With r2SCAN meta-GGA, we obtain for MoWO6 [No. 28] (remark: doubtful: the cell and its end members may not have kept one structure) an alloy formation enthalpy from the Pbcm parent compounds WO3 and MoO3 of 4.079 meV atom⁻¹.